DFT results

At the HSE06 on r2SCAN geometries level, P dopant on the C sublattice at the Si core of the 90° Shockley partial on the basal plane in SiC (P63mc, No. 186) (4H polytype, Burgers vector 1/3⟨1-100⟩, line along ⟨11-20⟩, glide plane (0001), core structure: glide set, with the single-period reconstruction, one defect per 12.3 Å of line) (remark: not checked against measurements) shows a stable q (core site, E_F − E_V = E_g/2) of 1 e and an equilibrium charge state q in the bulk for E_F = E_VBM + E_g/2 of 1 e.
At the hybrid DFT (HSE06) level, a vacant aluminum site next to a germanium-on-aluminum substitution in wurtzite AlN (P63mc, No. 186) (charge 0, spin 1, about C1 symmetry, nucleus: Al with 4 N at 1.87 to 1.92 Å, 4.59 Å from the atom with the most spin) shows a ²⁷Al C_Q of 6.08 MHz, an asymmetry parameter of the electric-field-gradient (EFG) tensor of 0.13, a Voronoi spin population of the atom of -0.004 electrons, a net s-electron spin within the atom's projector augmented-wave sphere of -0.003 electrons, a PAW-sphere p spin population of the atom of -0.006 electrons and an atomic d spin population ρ_d (PAW sphere) of 0.003 electrons.